First-principles data

When PtSbS in P213 is calculated with DFT-r2SCAN, the interband ε2 (3 eV) is 12 and the interband ε2 (5 eV) is 11.